First-principles data

Q: What does r2SCAN+rVV10 give for hydrogen diffusing through bulk rhodium (remark: the same calculation in r2SCAN missed its lab check)?
A: The energy of the substitutional H above the most stable state of H there is 1.47 eV and the energy of the interstitial H above the most stable state of H there is 0.00 eV.

Q: What does RPBE give for H diffusion along the Σ5 (001) twist grain boundary in fcc Cu (remark: the same calculation in r2SCAN missed its lab check)?
A: The energy of the substitutional H above the most stable state of H there is 0.51 eV and the energy of the interstitial H above the most stable state of H there is 0.00 eV.